First-principles data

Formula & Space group & System & Theory & Remark & Result \\
\hline
Ti(NH)I* dissociation to Ti(NH)* + I* on the TiN(100) surface exposing both N and Ti & - & - & optB88-vdW//rev-vdW-DF2 & this method puts whole depositions too far uphill & Δ$_{r}$E for separately adsorbed species 1.27 eV \\
CoSi$_{2}$(111) surface reaction HCHO* → CH$_{2}$* + O* (Si-terminated slab, 16.1 at./nm² of preadsorbed Si) & - & lateral cell area: 1.12 nm² & rev-vdW-DF2 & this method missed its lab check on clean surfaces' barriers & activation energy from the adsorbed reactant 1.25 eV; reverse activation energy relative to the separately adsorbed products 0.99 eV; TS energy vs. gas-phase reactant -0.23 eV; transition-state energy relative to that on the clean surface, both referenced to the gas phase 0.46 eV \\
an adatom of Pd on free-standing monolayer 2H-MoSe2 & - & - & HSE & such sites, shapes and spins missed their lab check & net magnetic moment from spin at q = +1 1 Bohr magnetons; d$_{min}$(Pd–Se) in charge state +1 2.45 angstrom; height of the Pd atom above the outermost atomic plane (q = +1) 1.64 angstrom; Bader net charge on palladium in charge state +1 0.31 e; net magnetic moment from spin at q = 0 0.0 Bohr magnetons; d$_{min}$(Pd–Se) in charge state 0 2.44 angstrom \\
single In atom on unsupported 1H-phase MoS$_{2}$ monolayer with a pore left by removing one Mo and its full shell of six S & - & - & r2SCAN+rVV10 & this method missed its lab check; the empty opening is metastable & −ΔE$_{ads}$ at the most stable site, relative to the free atom 6.34 eV; adsorption energy at the most stable site relative to bulk In, negative if more stable than the bulk -3.69 eV; ΔE$_{min}$ (ref. adatom on pristine sheet) -4.94 eV \\
amorphous InGaZnO$_{4}$ with a low mass density of 4.75 g cm⁻³ & - & O atom (bonded to 1 In, 1 Ga and 1 Zn at 1.80 to 2.07 Å), pristine structure from quench run 1 & HSE06 on r2SCAN geometries & such values missed their lab check; a learned potential made the glass & ¹⁷O QCC (C_Q) 5.46 MHz \\
an isolated pair of neutral Cu and Y atoms & - & lowest electronic state found, head-on collision, by centre-of-mass energy & scalar-relativistic MP2 & not checked against measurements; less sure, as one determinant describes the pair poorly & distance of closest approach at 3 eV 1.724 angstrom; distance of closest approach at 10 eV 1.513 angstrom; distance of closest approach at 30 eV 1.284 angstrom; distance of closest approach at 100 eV 1.028 angstrom; distance of closest approach at 300 eV 0.807 angstrom \\
a-Si$_{3}$N$_{4}$ surface bearing 4.3 NH$_{2}$ groups and 4.3 NH groups per nm² & - & reaction N-H* + Hf(OtBu)4 → N-Hf(OtBu)3* + tBuOH (Hf(OtBu)4 = tetrakis(tert-butoxo)hafnium), A = 2.33 nm², P = 10 Pa & transition-state theory on HSE06-D3(BJ)//r2SCAN+rVV10 & r2SCAN+rVV10 missed its lab check on sticking probabilities; its edge-sharing tetrahedra may be unusually reactive; one patch of a glass that a learned potential made; the slab has a lower form & Arrhenius parameter E$_{a}$ for the rate constant from the adsorbed state at 250 °C 0.42 eV; common logarithm of the forward reaction rate coefficient (per second, from the adsorbed state) at 250 °C 9.2; log10 of the back-reaction rate constant in s⁻¹ at 250 °C 9.4; log10 of the reaction probability at 250 °C -1.1 \\
I-atom loss on electron ionization of gaseous CHFI$_{2}$ (products: CHFI⁺ + I + 2 e⁻) & - & - & CCSD(T)//ωB97X-D3(BJ) & - & thermodynamic threshold energy at 0 K 10.12 eV \\
Hf in place of one Al atom 2.2 Å below the Al/Ir-terminated IrAl(110) surface & - & - & RPBE on rescaled rev-vdW-DF2 geometries & the same calculation in rev-vdW-DF2 missed its lab check on pure metals & energy to replace one aluminum atom with hafnium using the elemental solids as reservoirs -0.05 eV; segregation energy relative to the equivalent site 4.4 Å below the surface (negative if this site is favored) -0.34 eV \\
diamond cubic Si & Fd-3m & S on Si's site next to interstitial O, charge +2, atom: Si with 1 O at 1.60 Å, 2 Si at 2.33 Å and 1 S at 2.37 Å, 1.6 Å from the defect & r2SCAN ΔSCF & such values missed their lab check; one k-point can split like atoms by about 0.3 eV; the frozen core may make Si's shifts 10 to 20% too large; less sure, as charge may have moved towards the hole & binding-energy shift of the Si 2p photoemission peak from its position in the defect-free material 2.22 eV; final-state contribution to the Si 2p core-level shift relative to the perfect crystal 0.30 eV \\
monoclinic hafnium(IV) oxide & P2$_{1}$/c & point defect $\mathrm{Sn_{Hf}}$, charge +1, spin 1/2, about C1 symmetry, nucleus: O with 2 Hf at 2.05 to 2.08 Å and 1 Sn at 2.10 Å, 2.71 Å from the atom with the most spin & HSE & - & p-orbital spin population in the atom's PAW sphere 0.034 electrons \\
gas-phase reaction Al(C2H5)2(EtCp) → Al(cyclo[C(CH2)CHCHCHCH])(C2H5)2 + CH3 & - & - & a collision-limit estimate on PBE0-D3(BJ) with Lindemann falloff & not checked against measurements & upper bound on the rate constant as log10(k/s⁻¹), 300 °C, 100 Pa N$_{2}$ -8.9 \\
unsupported (010) nanosheet of 5 cation layers taken from the θ polymorph of Al$_{2}$O$_{3}$ (C2/m) & - & hkl relative to a 11.8 Å × 2.9 Å × 5.6 Å cell, unpassivated & r2SCAN+rVV10 & not checked against measurements; it may have no barrier to the lower form; only metastable & effective coordination number (ECoN) of cation layer 1 from the higher-vacuum-level surface 3.5; effective coordination number (ECoN) of cation layer 2 from the higher-vacuum-level surface 4.2; effective coordination number (ECoN) of cation layer 3 from the higher-vacuum-level surface 4.8; effective coordination number (ECoN) of cation layer 4 from the higher-vacuum-level surface 4.6; effective coordination number (ECoN) of cation layer 5 from the higher-vacuum-level surface 3.4 \\
GaAs (F-43m) with 6.25% of the Ga atoms replaced by B (1.4×10²¹ cm⁻³) & - & without spin-orbit coupling, periodic arrangement of neutral dopant atoms, undoped bulk r2SCAN cell dimensions & HSE06 on r2SCAN geometries & this method missed its lab check & computed energy gap change due to doping, between the band edges of host character -0.153 eV \\
Br_Nb in Nb(110) (site depth 4.6 Å) & - & - & RPBE on rescaled rev-vdW-DF2 geometries & the same calculation in rev-vdW-DF2 missed its lab check on pure metals & energy to replace one niobium atom with bromine, referred to gaseous HBr less half a molecule of H$_{2}$ and to solid niobium 2.20 eV \\
CH$_{3}$C(CH$_{2}$)CH$_{3}$ adsorbed on the Si-terminated (112) surface of tetragonal MoSi$_{2}$ & - & - & rev-vdW-DF2 & this method missed its lab check on binding energies & Gibbs free energy change on adsorption (harmonic) at 200 °C and 10 Pa 0.18 eV; Gibbs free energy change on adsorption (harmonic) at 300 °C and 10 Pa 0.46 eV; Gibbs free energy change on adsorption (harmonic) at 400 °C and 10 Pa 0.74 eV \\